{"compound": "monoclinic Pd5S2 (001)", "space_group": "C2/c", "system": "10.7 Å thick film", "method": "PET-OMAD-S (machine-learned potential)", "surface energy σ [J/m2]": 0.90}
{"compound": "cubic calcium metasilicate perovskite", "system": "Hf(Ca), sublattice concentration 1/8", "method": "r2SCAN meta-GGA", "a [Å]": 3.575, "volumetric strain based on volume per atom [%]": 0.336}
{"compound": "hexagonal Zr5MnSb3", "space_group": "P6_3/mcm", "system": "Nb(Zr) (8-fold site), sublattice concentration 1/20", "method": "r2SCAN meta-GGA", "average DOS within approximately ±0.4 eV of the Fermi level [states/eV per atom]": 0.662, "spin polarisation near the Fermi level [%]": -9.94, "total spin magnetic moment of the cell [μB]": 11.65, "largest on-site spin moment [μB]": 3.587}
{"compound": "Al2Te3", "space_group": "Cc", "system": "(010) surface, 19.0 Å film", "method": "SevenNet-l3i5 (machine-learned potential)", "surface energy σ [J/m2]": 0.22}
{"compound": "tetragonal SrMg2AuGa", "space_group": "I4mm", "method": "r2SCAN meta-GGA", "a [Å]": 4.498, "unit-cell edge length c [Å]": 11.81}
{"compound": "monoclinic Rb2CaZn2S4 (010)", "space_group": "C2/m", "system": "4.0 Å thick film", "method": "DFT (PBEsol)", "conduction band minimum below the vacuum level [eV]": 1.87}
{"compound": "Sn3GeSSe7", "space_group": "P3m1", "system": "Br substituting for Se (site 6 of 7), 1 in 21", "method": "r²SCAN+D3(BJ)", "substitution energy E_sub [eV]": -0.31}
{"compound": "tetragonal MgSc2Fe", "space_group": "P4/mmm", "method": "HSEsol", "calculated band gap [eV]": 0.00}
{"compound": "orthorhombic W5Ag3 (100)", "space_group": "Immm", "system": "6.7 Å thick film", "method": "r2SCAN meta-GGA", "remark": "doubtful: the cells may differ in a second way, such as a distortion that only some of them made, so their differences needn't come from the stated change", "mean nearest-neighbor separation [Å]": 2.615, "slab thickness between the outermost nuclei [Å]": 8.271, "shortest nearest-neighbor distance [Å]": 2.507}
{"compound": "tetragonal Hf4RhIn", "space_group": "P4/mmm", "method": "PET-OMat-S (machine-learned potential)", "min. optical phonon freq. at Γ (imag. as negative) [cm-1]": 56.33}
{"compound": "orthorhombic SrLaAgSTe2", "space_group": "Cmcm", "method": "PET-MAD-S 1.6+D3(BJ) (machine-learned potential)", "min. optical phonon freq. at Γ (imag. as negative) [cm-1]": 51.20}
{"compound": "rhombohedral MgLa2SiO6", "space_group": "R-3", "system": "Ga(Si), sublattice concentration 1/4", "method": "PBEsol+D3", "remark": "doubtful: the moment doesn't fit the electron count, so bands are partly filled on this k-mesh", "total spin magnetic moment of the cell [μB]": 0.879, "largest on-site spin moment [μB]": 0.041}
{"compound": "orthorhombic Sr2Ag4GaSn3", "space_group": "C222", "method": "r2SCAN meta-GGA", "remark": "doubtful: the k-mesh, or the interpolation on it, may be too coarse", "a [Å]": 6.446, "unit-cell parameter b [Å]": 6.480, "unit-cell edge length c [Å]": 11.75}
{"compound": "monoclinic Y3Pt2Ni (100)", "space_group": "P2_1/m", "system": "10.9 Å thick film", "method": "HSE06 hybrid DFT", "average DOS within approximately ±0.2 eV of the Fermi level [states/eV per atom]": 0.547}
{"compound": "cubic TaCr2", "space_group": "Fd-3m", "method": "r²SCAN+rVV10", "average DOS within approximately ±0.4 eV of the Fermi level [states/eV per atom]": 0.964}
{"compound": "trigonal SrCaZn2Si2 (11-20)", "space_group": "P-3m1", "system": "6.3 Å thick film", "method": "r2SCAN meta-GGA", "surface energy σ [J/m2]": 1.21}
{"compound": "Mg2C3", "space_group": "Pnnm", "system": "Zn substituting for C (2-fold site), 1 in 24", "method": "DFT (PBEsol)", "substitution energy E_sub [eV]": 4.53}
{"compound": "HfTa2Nb2C5", "space_group": "R-3m", "system": "Zr substituting for Ta, 1 in 8", "method": "r²SCAN+D3(BJ)", "average DOS within approximately ±0.4 eV of the Fermi level [states/eV per atom]": 0.278}
{"compound": "monoclinic Pt2Sn2MoWS12", "space_group": "C2", "method": "PBEsol+DMFT", "calculated band gap [eV]": 0.00}
{"compound": "La4Y4Sc", "space_group": "I4/mmm", "method": "OFR2", "average DOS within approximately ±0.2 eV of the Fermi level [states/eV per atom]": 1.755}
{"compound": "monoclinic Al2Se2S3", "space_group": "C2/m", "method": "PBEsol+D3", "direction-averaged hole mass mh (harmonic mean) [m_0]": 0.415}
{"compound": "hexagonal YAl3C3", "space_group": "P6_3/mmc", "system": "In(Al) (3-fold site), sublattice concentration 1/18", "method": "DFT (PBEsol)", "substitution energy E_sub [eV]": 2.43}
{"compound": "MnFe", "space_group": "P-6m2", "system": "(11-20) surface, 8.5 Å film", "method": "r2SCAN meta-GGA", "remark": "doubtful", "WF [eV]": 3.90}
{"compound": "trigonal Hf5Mo5Ge6", "space_group": "P321", "system": "Bi(Ge) (next to 2 Ge, 5 Hf and 4 Mo), sublattice concentration 1/12", "method": "r2SCAN meta-GGA", "substitution energy E_sub [eV]": 2.54}